DFT results

(SiO2)0.942(Y2O3)0.058 glass
functional: r2SCAN+rVV10
remark: a learned potential made the glass; the cells have voids; this method failed its lab check; its conductivities tend to be low
kAF (T = 300 K): 0.853 W/m-K
thermal diffusivity a (T = 300 K): 0.492 mm²/s

amorphous Si69N16H15 at 2.211 g/cm³
functional: r2SCAN+rVV10
remark: a learned potential made the glass; this method failed its lab check; its conductivities tend to be low
kAF (T = 300 K): 0.640 W/m-K
thermal diffusivity a (T = 300 K): 0.373 mm²/s

amorphous In8Se56S36
functional: r2SCAN+rVV10
remark: a learned potential made the glass; this method failed its lab check; its conductivities tend to be low
kAF (T = 300 K): 0.130 W/m-K
thermal diffusivity a (T = 300 K): 0.0986 mm²/s

amorphous Sn56Si23In21 oxide
functional: r2SCAN+rVV10
remark: a learned potential made the glass; this method failed its lab check; its conductivities tend to be low
kAF (T = 300 K): 0.687 W/m-K
thermal diffusivity a (T = 300 K): 0.296 mm²/s

amorphous Ta73Ti19Zr8 oxide
functional: r2SCAN+rVV10
remark: a learned potential made the glass; this method failed its lab check; its conductivities tend to be low
kAF (T = 300 K): 0.716 W/m-K
thermal diffusivity a (T = 300 K): 0.315 mm²/s

(HfO2)0.837(Al2O3)0.163 glass
functional: r2SCAN+rVV10
remark: a learned potential made the glass; this method failed its lab check; its conductivities tend to be low
kAF (T = 300 K): 0.857 W/m-K
thermal diffusivity a (T = 300 K): 0.334 mm²/s

Hf0.7Sc0.3O0.74N0.74 glass
functional: r2SCAN+rVV10
remark: a learned potential made the glass; this method failed its lab check; its conductivities tend to be low
kAF (T = 300 K): 0.798 W/m-K
thermal diffusivity a (T = 300 K): 0.329 mm²/s

Sb39Se61 glass (at.%)
functional: r2SCAN+rVV10
remark: a learned potential made the glass; this method failed its lab check; its conductivities tend to be low
kAF (T = 300 K): 0.179 W/m-K
thermal diffusivity a (T = 300 K): 0.136 mm²/s

amorphous Si64H27N9 at 2.388 g/cm³
functional: r2SCAN+rVV10
remark: a learned potential made the glass; this method failed its lab check; its conductivities tend to be low
kAF (T = 300 K): 0.631 W/m-K
thermal diffusivity a (T = 300 K): 0.326 mm²/s

amorphous Si79Ti13Al8 oxide
functional: r2SCAN+rVV10
remark: a learned potential made the glass; this method failed its lab check; its conductivities tend to be low
kAF (T = 300 K): 0.915 W/m-K
thermal diffusivity a (T = 300 K): 0.538 mm²/s

amorphous Bi58Nb35Ti7 oxide
functional: r2SCAN+rVV10
remark: a learned potential made the glass; this method failed its lab check; its conductivities tend to be low
kAF (T = 300 K): 0.599 W/m-K
thermal diffusivity a (T = 300 K): 0.279 mm²/s

amorphous Al59Li34Si7 oxide
functional: r2SCAN+rVV10
remark: a learned potential made the glass; this method failed its lab check; its conductivities tend to be low
kAF (T = 300 K): 1.35 W/m-K
thermal diffusivity a (T = 300 K): 0.560 mm²/s

glassy Sn-Zn-W-O (cation ratio Sn:Zn:W = 58:27:15)
functional: r2SCAN+rVV10
remark: a learned potential made the glass; this method failed its lab check; its conductivities tend to be low
kAF (T = 300 K): 0.712 W/m-K
thermal diffusivity a (T = 300 K): 0.292 mm²/s

Hf0.56Zr0.32Al0.12O1.637N0.202 glass
functional: r2SCAN+rVV10
remark: a learned potential made the glass; this method failed its lab check; its conductivities tend to be low
kAF (T = 300 K): 0.847 W/m-K
thermal diffusivity a (T = 300 K): 0.341 mm²/s

Ge13Te37Se50 glass (at.%)
functional: r2SCAN+rVV10
remark: a learned potential made the glass; this method failed its lab check; its conductivities tend to be low
kAF (T = 300 K): 0.130 W/m-K
thermal diffusivity a (T = 300 K): 0.107 mm²/s

amorphous Ge17Sb8Te75
functional: r2SCAN+rVV10
remark: a learned potential made the glass; this method failed its lab check; its conductivities tend to be low
kAF (T = 300 K): 0.139 W/m-K
thermal diffusivity a (T = 300 K): 0.120 mm²/s

(SnO2)0.42(MgO)0.3(ZrO2)0.2(ZnO)0.08 glass
functional: r2SCAN+rVV10
remark: a learned potential made the glass; this method failed its lab check; its conductivities tend to be low
kAF (T = 300 K): 0.887 W/m-K
thermal diffusivity a (T = 300 K): 0.350 mm²/s

(In2O3)0.628(Ga2O3)0.142(ZnO)0.23 glass
functional: r2SCAN+rVV10
remark: a learned potential made the glass; this method failed its lab check; its conductivities tend to be low
kAF (T = 300 K): 0.815 W/m-K
thermal diffusivity a (T = 300 K): 0.317 mm²/s

(SiO2)0.936(K2O)0.064 glass
functional: r2SCAN+rVV10
remark: a learned potential made the glass; the cells have voids; this method failed its lab check; its conductivities tend to be low
kAF (T = 300 K): 0.822 W/m-K
thermal diffusivity a (T = 300 K): 0.507 mm²/s

Hf0.58La0.23Si0.14Al0.05O0.744N0.744 glass
functional: r2SCAN+rVV10
remark: a learned potential made the glass; this method failed its lab check; its conductivities tend to be low
kAF (T = 300 K): 0.700 W/m-K
thermal diffusivity a (T = 300 K): 0.313 mm²/s

(HfO2)0.913(Al2O3)0.087 glass
functional: r2SCAN+rVV10
remark: a learned potential made the glass; this method failed its lab check; its conductivities tend to be low
kAF (T = 300 K): 0.859 W/m-K
thermal diffusivity a (T = 300 K): 0.335 mm²/s

Si9C84O7 glass (at.%, 2.307 g/cm3)
functional: r2SCAN+rVV10
remark: a learned potential made the glass; this method failed its lab check; its conductivities tend to be low
kAF (T = 300 K): 1.47 W/m-K
thermal diffusivity a (T = 300 K): 0.826 mm²/s

amorphous Sn68In16Zn16 oxide
functional: r2SCAN+rVV10
remark: a learned potential made the glass; this method failed its lab check; its conductivities tend to be low
kAF (T = 300 K): 0.808 W/m-K
thermal diffusivity a (T = 300 K): 0.325 mm²/s

amorphous In42Zn33Sn25 oxide
functional: r2SCAN+rVV10
remark: a learned potential made the glass; this method failed its lab check; its conductivities tend to be low
kAF (T = 300 K): 0.803 W/m-K
thermal diffusivity a (T = 300 K): 0.313 mm²/s